Simulation summary

| Formula | Symmetry | Case | Method | Remark | Result | measured |
|---|---|---|---|---|---|---|
| HfScInAl | I4/mmm | - | HSE06 hybrid DFT | - | average DOS within approximately ±0.2 eV of the Fermi level 0.693 states/eV per atom; Hill-averaged shear modulus GH 46.23 GPa; E_VRH 118.6 GPa; c11 157.2 GPa; c12 39.49 GPa; c13 71.10 GPa | - |
| Al₃Sc₂Au₂Zn | P4̄m2 | - | optB86b-vdW | - | average DOS within approximately ±0.2 eV of the Fermi level 0.391 states/eV per atom | - |
| Al₅P₃BiSb | R3m | - | BLYP | - | average DOS within approximately ±0.2 eV of the Fermi level 0.032 states/eV per atom | - |
| Al₅Ge | Cmmm | - | WC | - | average DOS within approximately ±0.2 eV of the Fermi level 0.399 states/eV per atom | - |
| Ru₂W₃C₂N₃ | P6̄m2 | - | DFT (PBEsol) | - | average DOS within approximately ±0.2 eV of the Fermi level 0.724 states/eV per atom; DOS spin polarization near EF 4.17 %; highest spin moment of any atom 0.154 μB | - |
| NbSb₄ | C2/c | - | PBEsol+SOC | - | average DOS within approximately ±0.2 eV of the Fermi level 0.495 states/eV per atom | - |
| Ti₂Mo | I4/mmm | - | r2SCAN meta-GGA | - | average DOS within approximately ±0.2 eV of the Fermi level 1.530 states/eV per atom; average Fermi velocity 2.743 10⁵ m/s | - |
| Ba₂CuO₃ | Immm | +1.5% biaxial strain in the (001) plane | DFT (PBEsol) | - | average DOS within approximately ±0.2 eV of the Fermi level 0.115 states/eV per atom; strain energy 3.449 meV/atom; average in-plane normal stress (+ tensile, − compressive) 2.154 GPa | - |
| ordered Hf₀.₇₅Ti₀.₂₅C | Pm3̄m | - | MS-PBEl | - | average DOS within approximately ±0.2 eV of the Fermi level 0.122 states/eV per atom | - |
| B2 ScCu | Pm-3m | - | PBEsol+SOC | - | average DOS within approximately ±0.2 eV of the Fermi level 0.673 states/eV per atom; average Fermi velocity 4.913 10⁵ m/s | - |
| TiNiCuAl | F4̄3m | -0.5% biaxial strain in the (001) plane | vdW-DF-C09 | - | average DOS within approximately ±0.2 eV of the Fermi level 0.507 states/eV per atom; average Fermi velocity 3.140 10⁵ m/s; strain energy 0.321 meV/atom; average in-plane normal stress (+ tensile, − compressive) -0.779 GPa | - |
| Ag₅Cu₃ | P4/mmm | - | rMS-RPBEl | - | average DOS within approximately ±0.2 eV of the Fermi level 0.275 states/eV per atom | - |
| NiCuTe | F4̄3m | -2% biaxial strain in the (001) plane | DFT-LDA | - | average DOS within approximately ±0.2 eV of the Fermi level 0.500 states/eV per atom; average Fermi velocity 5.932 10⁵ m/s; strain energy 4.109 meV/atom; average in-plane normal stress (+ tensile, − compressive) -1.793 GPa | - |
| CoCuAl4 | R-3m | on the lattice of PtCuAl4 | DFT-LDA | - | average DOS within approximately ±0.2 eV of the Fermi level 0.503 states/eV per atom | - |
| PtMn | Pm3̄m | - | DFT (PBEsol) | not the ground state | average DOS within approximately ±0.2 eV of the Fermi level 0.609 states/eV per atom; average Fermi velocity 5.706 10⁵ m/s; DOS spin polarization near EF -40.13 %; highest spin moment of any atom 3.904 μB | PtMn (P4/mmm): ordered moment = 4.3 μB (for Mn, neutron diffraction) |
| Sb₃AlAs₄ | P3m1 | on the lattice of In3AlAs4 | mTASK | - | average DOS within approximately ±0.2 eV of the Fermi level 0.401 states/eV per atom | - |
| hexagonal vanadium disilicide | - | -1% biaxial strain in the (11-20) plane | SCAN | - | average DOS within approximately ±0.2 eV of the Fermi level 0.524 states/eV per atom; strain energy 4.306 meV/atom; average in-plane normal stress (+ tensile, − compressive) -5.372 GPa | - |
| ordered Ba₀.₅Sr₀.₅Cu | P4/mmm | on the lattice of BaSrZn2 | r2SCAN meta-GGA | - | average DOS within approximately ±0.2 eV of the Fermi level 0.842 states/eV per atom; average Fermi velocity 4.386 10⁵ m/s; isotropically averaged Drude plasma energy 4.181 eV; ωp (basal plane) 4.099 eV; unscreened plasma frequency along c 4.340 eV; direction-averaged ρλ 15.30 10⁻¹⁶ Ω m² | - |
| AgGa₃ | P4/mmm | - | HSE06 hybrid DFT | - | average DOS within approximately ±0.2 eV of the Fermi level 0.331 states/eV per atom; average Fermi velocity 15.04 10⁵ m/s | - |
| SrLa₂Al₂ | Cmmm | - | r2SCAN+SOC | - | average DOS within approximately ±0.2 eV of the Fermi level 1.108 states/eV per atom | - |
| LaIr | R-3m | on the lattice of LaCo | r2SCAN meta-GGA | - | average DOS within approximately ±0.2 eV of the Fermi level 0.620 states/eV per atom; average Fermi velocity 3.503 10⁵ m/s | - |
| MoNbW₂C₂ | Pm | - | DFT-LDA | - | average DOS within approximately ±0.2 eV of the Fermi level 0.416 states/eV per atom | - |
| YMnCo₄ | F4̄3m | - | LDA+U | - | average DOS within approximately ±0.2 eV of the Fermi level 1.432 states/eV per atom; DOS spin polarization near EF -29.63 %; highest spin moment of any atom 3.340 μB | - |
| TaSnSe₂ | P6̄m2 | -2.25% uniaxial strain along [1-100] | v2-sregTM | - | average DOS within approximately ±0.2 eV of the Fermi level 0.394 states/eV per atom; average Fermi velocity 5.306 10⁵ m/s | - |